First-principles data

With PBEsol, we obtain for a neutral Mo vacancy (8-fold site) in Mo5Cr4 (I4/mmm) (27-atom cell, Cr-rich) (remark: doubtful) a formation energy of 2.64 eV.

Calculations on a neutral F self-interstitial in strontium yttrium fluoride (SrY2F8) (P4/mmm) (33-site supercell, all Δμ = 0 relative to the elemental phases) with SevenNet-0 (machine-learned potential) yield a formation energy of -0.58 eV.